{"formula": "Zr2Ti4NbN7", "sg": "R-3m", "xc": "DFT (PBEsol)", "D(E) averaged from about 0.4 eV below to about 0.4 eV above EF [states/eV per atom]": 0.392}
{"formula": "Pb2FeBiO6", "sg": "C2/m", "case": "(010) surface, 11.3 Å film", "xc": "hybrid DFT (HSE06)", "remark": "not the ground state", "theoretical band gap Eg [eV]": 1.3}
{"formula": "Al4Zr2TiO12", "sg": "R-3, No. 148", "xc": "MS1", "remark": "doubtful: it includes the strain energy of another functional's geometry", "formation enthalpy [eV/atom]": -3.2}
{"formula": "KO2Cl", "sg": "Cmcm, No. 63", "case": "P dopant on an O site, doped with 12.5% phosphorus", "xc": "GW (G0W0@r²SCAN)", "theoretical widest DOS gap near the Fermi level EF [eV]": 3.088, "theoretical HOMO-LUMO gap [eV]": 3.088}
{"formula": "Mn2IrN", "sg": "P-6m2, No. 187", "xc": "hybrid DFT (HSE06)", "theoretical band gap Eg [eV]": 0.0}
{"formula": "WTiO4", "sg": "P21", "case": "(001) surface, 5.1 Å film", "xc": "DFT (PBEsol)", "surface energy σ [J/m^2]": 1.4}
{"formula": "Ta5Pt", "sg": "C2/m, No. 12", "xc": "DFT (PBEsol)", "formation enthalpy [eV/atom]": -0.3}
{"formula": "TiVAl2", "sg": "I4/mmm", "xc": "SCAN+rVV10", "D(E) averaged from about 0.4 eV below to about 0.4 eV above EF [states/eV per atom]": 0.622}